Calculated properties

| formula | case | method | remark | NQCC C_Q for ¹⁷O [MHz] |
|---|---|---|---|---|
| melt-quenched amorphous InGaZnO4 (quench rate 3 K/ps) | O atom (bonded to 1 In and 2 Ga at 1.86 to 2.20 Å), melt-quench model no. 7, without defects | HSE06 on r²SCAN geometries | such values missed their lab check; a learned potential made the glass | 5.96 |